Q: What does HISS give for oxygen vacancy near the a-La$_2$O$_3$/a-SiO$_2$ interface (1.2 Å into the amorphous SiO2 from interface 1, total charge +1, reaction: Si-H-Si → Si-Si + H on a nearby anion) (remark: one path at one site in one model; the products have a lower arrangement; not checked against measurements)?
A: The E$_{TS}$ − E$_{FS}$ is 2.04 eV and the reaction energy (negative = exothermic) is 0.16 eV.

Task: estimate the rev-vdW-DF2//r²SCAN+rVV10 result for the reaction PH2C(CH3)3(g) → PH2* + C(CH3)3* (dissociative adsorption; PH2 goes to the Ge rest atom and C(CH3)3 to the Ge adatom) at an adatom and the nearest rest atom (bare Ge and bare Ge) on clean germanium (111) surface with a 2×2 array of adatoms (1.66 nm² supercell) (remark: r2SCAN+rVV10 missed its lab check on barriers; other bonds change too).
Answer: energy barrier of the reverse step 1.61 eV